DFT results

H$_{3}$O⁺-assisted cleavage of the Si–N bond by HF in water for the SiF$_{3}$-NHSi(CH$_{3}$)$_{3}$ cluster model of SiCN, microsolvated by 3 additional H2O, c(preassociated etchant) = 1 mol/L, associative path by ωB97M-V/C-PCM//B3LYP-D4 (remark: this method missed its lab check; another path, with a much lower barrier, may be taken instead; ωB97M-V's Si-N barriers are far below those from measured etch rates) => Gibbs free energy of activation ΔG‡ at 25 °C for the greatest climb from the reactants or any previously reached minimum (whether or not on the path) 68.8 kJ/mol, common logarithm of the transition-state theory (TST) rate per bond per second with 1 molar pre-associated etchant at 25 °C 0.7
Si–N bond-breaking reaction between H$_{3}$PO$_{4}$ and Si(OH)$_{3}$-NHSiH$_{3}$ (silicon nitride in the cluster approximation) under aqueous conditions, plus 4 explicit H2O, etchant conc. 1 M, proceeding associatively by ωB97M-V/C-PCM//B3LYP-D4 (remark: this method missed its lab check; ωB97M-V's Si-N barriers are far below those from measured etch rates) => Gibbs free energy barrier at 25 °C (largest rise from the reactants or any preceding minimum) 37.0 kJ/mol, log10 of the Eyring rate constant per bond (s⁻¹) at 25 °C and 1 M etchant 6.3
the aqueous cleavage of the Si-O bond of SiF3-OSi(OH)3 (a cluster model of SiO2) by HF, 4 further explicit waters, etchant at 1 mol/L, associative path by ωB97M-V/C-PCM//B3LYP-D4 (remark: this method missed its lab check) => Gibbs free energy barrier at 25 °C (largest rise from the reactants or any preceding minimum) 35.9 kJ/mol, log10 of the Eyring rate constant per bond (s⁻¹) at 25 °C and 1 M etchant 6.5
the aqueous cleavage of the Si-O bond of SiF3-OSi(OH)3 (a cluster model of SiO2) by F⁻, no further explicit waters, etchant at 1 mol/L, associative path by PBE0-D3(BJ)/SMD//B3LYP-D4 (remark: this method missed its lab check; rough, as its top isn't a saddle; with so few waters the barrier may be far off) => Gibbs free energy barrier at 25 °C (largest rise from the reactants or any preceding minimum) 142.7 kJ/mol, log10 of the Eyring rate constant per bond (s⁻¹) at 25 °C and 1 M etchant -12.2
acetic acid-assisted hydrolysis of the Si-N bond of Si(OH)$_{3}$-N(SiH$_{3}$)$_{2}$ (a cluster model of silicon nitride) in aqueous solution, plus 3 explicit H2O, etchant conc. 1 M, proceeding associatively by r²SCAN-D4/SMD//B3LYP-D4 (remark: this method missed its lab check; ωB97M-V's Si-N barriers are far below those from measured etch rates) => Gibbs free energy barrier at 25 °C (largest rise from the reactants or any preceding minimum) 72.0 kJ/mol, log10 of the Eyring rate constant per bond (s⁻¹) at 25 °C and 1 M etchant 0.2
aqueous cleavage of the Si-O bond of Si(CH3)2-O in the ring Si(CH3)2O(SiH2O)3 (a cluster model of a low-k organosilicate) by water, model with 3 extra explicit waters, reacting directly in pure water without forming an adduct by ωB97M-V/C-PCM//B3LYP-D4 (remark: this method missed its lab check) => Gibbs free energy barrier at 25 °C (largest rise from the reactants or any preceding minimum) 143.2 kJ/mol, log10 k (Eyring, per bond, k in s⁻¹, 25 °C, pure water) -12.3
splitting of In(OH)$_{2}$(H$_{2}$O)-OIn(OH)$_{2}$(H$_{2}$O) (model cluster for In$_{2}$O$_{3}$) at its In–O bond by the HF$_{2}$⁻ anion together with the NH$_{4}$⁺ cation in aqueous medium, route starting with metal binding of the new group, in 1 M pre-associated etchant with 3 extra explicit solvent waters by PBE0-D3(BJ)/SMD//B3LYP-D4 (remark: this method missed its lab check; the metal has fewer neighbors than in many solids, so may react far more easily than its film; the metal may hold too few waters; ωB97M-V's barriers on metals are below measured ones; forms with a further bridge, which can be much lower, were left out) => Gibbs free energy of activation ΔG‡ at 25 °C for the greatest climb from the reactants or any previously reached minimum (whether or not on the path) 46.2 kJ/mol, common logarithm of the transition-state theory (TST) rate per bond per second with 1 molar pre-associated etchant at 25 °C 4.7
aqueous cleavage of the Si-N bond of Si(OSi(OH)3)(OH)2-NHSiH3 (a cluster model of nitride with silica on it) by H3PO4 with H3O⁺, microsolvated by 3 additional H2O, c(preassociated etchant) = 1 mol/L, associative path by ωB97M-V/SMD//B3LYP-D4 (remark: this method missed its lab check; ωB97M-V's Si-N barriers are far below those from measured etch rates) => Gibbs free energy barrier at 25 °C (largest rise from the reactants or any preceding minimum) 26.0 kJ/mol, common logarithm of the transition-state theory (TST) rate per bond per second with 1 molar pre-associated etchant at 25 °C 8.2
the aqueous cleavage of the Si-H bond of Si-H on the dimer of a nine-atom cage cut from Si(100) and capped with H (a cluster model of silicon) by F⁻, 3 further explicit waters, etchant at 1 mol/L, associative path by LC-ωPBE-D3(BJ)/SMD//B3LYP-D4 (remark: this method missed its lab check) => Gibbs free energy barrier at 25 °C (largest rise from the reactants or any preceding minimum) 147.2 kJ/mol, log10 of the Eyring rate constant per bond (s⁻¹) at 25 °C and 1 M etchant -13.0
Ge-Ge bond scission of the Ge model cluster GeH(OH)$_{2}$-GeH$_{3}$ by H$_{3}$O⁺-mediated acid hydrolysis in water, reactants plus 3 explicit H2O, etchant conc. 1 M, direct non-adduct route by ωB97M-V/SMD//B3LYP-D4 (remark: this method missed its lab check; probably too high, as the hydronium must stay beside the bond; ωB97M-V's barriers for Ge and SiGe are far above those from measured etch rates) => Gibbs free energy barrier at 25 °C (largest rise from the reactants or any preceding minimum) 193.4 kJ/mol, log10 of the Eyring rate constant per bond (s⁻¹) at 25 °C and 1 M etchant -21.1, per-bond log_10(k$_{TST}$/L mol⁻¹ s⁻¹) at 25 °C in the dilute limit -21.1
cleavage of the Si–O bond by aqueous F⁻ in the Si(OH)$_{3}$-OSi(OH)$_{2}$F cluster model of SiO$_{2}$, plus 3 explicit H2O, etchant conc. 1 M, proceeding associatively by PBE0-D3(BJ)/SMD//B3LYP-D4 (remark: this method missed its lab check) => Gibbs free energy barrier at 25 °C (largest rise from the reactants or any preceding minimum) 55.4 kJ/mol, log10 of the Eyring rate constant per bond (s⁻¹) at 25 °C and 1 M etchant 3.1
Si-O bond breaking in Si(CH$_{2}$Cl)(CH$_{3}$)$_{2}$-OSiH$_{3}$ by water attack in aqueous solution, as a cluster model of a silylated oxide or low-k film, 3 additional explicit water molecules, pure water, associative mechanism by LC-ωPBE-D3(BJ)/SMD//B3LYP-D4 (remark: this method missed its lab check) => Gibbs free energy barrier at 25 °C (largest rise from the reactants or any preceding minimum) 137.0 kJ/mol, log10 k (Eyring, per bond, k in s⁻¹, 25 °C, pure water) -11.2